Simulation summary

According to HSE06 (relaxed in HSE06), substitutional hydrogen on an oxygen site, H_O, in amorphous indium tin zinc oxide (In:Sn:Zn = 3:1:2) (n-type limit (EF at the CBM), references ½O₂ and ½H₂) (remark: a learned potential made the glass; not checked against measurements; some of its traps are shallow in r2SCAN, and may ionise in a larger cell) has a standard deviation over sites of the formation energy (charge -1) of 0.84 eV.

At the HISS level, interstitial H in amorphous In-Ga-Zn oxide (In:Ga:Zn = 2:1:2) (Fermi level at the conduction band minimum, against ½H2) (remark: a learned potential made the glass; not checked against measurements) shows a standard deviation over sites of the formation energy (charge +1) of 0.27 eV and a standard deviation over sites of the formation energy (charge -1, counting only the hydride at -1) of 0.35 eV.

According to HSE06 (relaxed in HSE06), fluorine incorporated in place of oxygen in an amorphous In-Ga-O network (In-to-Ga ratio of 1 to 1) (n-type limit (EF at the CBM), references ½F₂ and ½O₂) (remark: a learned potential made the glass; not checked against measurements; some sites trap no further electrons; some of its traps are shallow in r2SCAN, and may ionise in a larger cell) has a standard deviation over sites of the formation energy (charge -1) of 0.57 eV.

At the HSE06 (relaxed in HSE06) level, O at an interstitial site in amorphous In-Ga-Zn oxide (In:Ga:Zn = 2:1:1 at. ratio) (electron chemical potential at the CBM, ½O₂ as the reservoir) (remark: a learned potential made the glass; not checked against measurements, and a related check on crystals missed) shows a standard deviation over sites of the formation energy (charge 0) of 0.17 eV, a standard deviation over sites of the formation energy (charge -1) of 0.23 eV and a standard deviation over sites of the formation energy (charge -2) of 0.38 eV.

According to DD-PBE0, chlorine incorporated in place of oxygen in an amorphous In-Ga-O network (In-to-Ga ratio of 2 to 1) (n-type limit (EF at the CBM), references ½Cl₂ and ½O₂) (remark: a learned potential made the glass; not checked against measurements; some sites trap no further electrons; some of its traps are shallow in r2SCAN, and may ionise in a larger cell) has a standard deviation over sites of the formation energy (charge -1) of 0.63 eV.

At the DFT-HSE06 level, F at an interstitial site in amorphous In-Zn oxide (In:Zn = 1:1 at. ratio) (electron chemical potential at the CBM, ½F₂ as the reservoir) (remark: a learned potential made the glass; not checked against measurements) shows a standard deviation over sites of the formation energy (charge -1) of 0.29 eV.

At the DFT-HSE06 level, a substitutional nitrogen impurity (N_O) in low-density (5.53 g cm⁻³) amorphous InGaZnO₄ (n-type limit (EF at the CBM), references ½N₂ and ½O₂) (remark: a learned potential made the glass; not checked against measurements, and a related check on crystals missed) shows a standard deviation over sites of the formation energy (charge +1) of 0.49 eV and a standard deviation over sites of the formation energy (charge -1) of 0.19 eV.

According to HISS, a substitutional chlorine impurity (Cl_O) in amorphous In₂O₃ (n-type limit (EF at the CBM), references ½Cl₂ and ½O₂) (remark: a learned potential made the glass; not checked against measurements; some sites trap no further electrons) has a standard deviation over sites of the formation energy (charge +1) of 0.54 eV.

According to HSE06 (relaxed in HSE06), substitutional hydrogen on an oxygen site, H_O, in amorphous indium gallium zinc oxide (In:Ga:Zn = 1:3:6) (n-type limit (EF at the CBM), references ½O₂ and ½H₂) (remark: a learned potential made the glass; not checked against measurements; some of its traps are shallow in r2SCAN, and may ionise in a larger cell) has a standard deviation over sites of the formation energy (charge -1) of 0.34 eV.

According to DFT-HSE06, vacant O site in amorphous In–Ga–Zn oxide (In:Ga:Zn = 5:1:6) (electron chemical potential at the CBM, ½O₂ as the reservoir) (remark: a learned potential made the glass; not checked against measurements) has a standard deviation over sites of the formation energy (charge +2) of 0.61 eV.

According to HSE06 (relaxed in HSE06), F_i in a-Ga₂O₃ (electron chemical potential at the CBM, ½F₂ as the reservoir) (remark: a learned potential made the glass; not checked against measurements) has a standard deviation over sites of the formation energy (charge -1) of 0.25 eV.

At the DD-PBE0 level, F on O's site in amorphous In-Ga-Zn oxide (In:Ga:Zn = 3:2:1) (Fermi level at the conduction band minimum, against ½F2 and ½O2) (remark: a learned potential made the glass; not checked against measurements) shows a standard deviation over sites of the formation energy (charge +1) of 0.29 eV.

At the DFT-HSE06 level, O at an interstitial site in amorphous In-Zn oxide (In:Zn = 1:2 at. ratio) (electron chemical potential at the CBM, ½O₂ as the reservoir) (remark: a learned potential made the glass; not checked against measurements, and a related check on crystals missed) shows a standard deviation over sites of the formation energy (charge 0) of 0.20 eV and a standard deviation over sites of the formation energy (charge -2) of 0.44 eV.

At the DFT-HSE06 level, Cl on O's site in amorphous Ga-Zn oxide (Ga:Zn = 1:5) (Fermi level at the conduction band minimum, against ½Cl2 and ½O2) (remark: a learned potential made the glass; not checked against measurements; some of its traps are shallow in r2SCAN, and may ionise in a larger cell) shows a standard deviation over sites of the formation energy (charge -1) of 0.59 eV.

At the DFT-HSE06 level, chlorine incorporated in place of oxygen in an amorphous oxide of In, Ga and Zn in the atomic ratio 10:1:1 (n-type limit (EF at the CBM), references ½Cl₂ and ½O₂) (remark: a learned potential made the glass; not checked against measurements; some sites trap no further electrons) shows a standard deviation over sites of the formation energy (charge +1) of 0.64 eV.

At the DD-PBE0 level, H at an interstitial site in amorphous In-Zn oxide (In:Zn = 2:1 at. ratio) (electron chemical potential at the CBM, ½H₂ as the reservoir) (remark: a learned potential made the glass; not checked against measurements) shows a standard deviation over sites of the formation energy (charge +1) of 0.23 eV.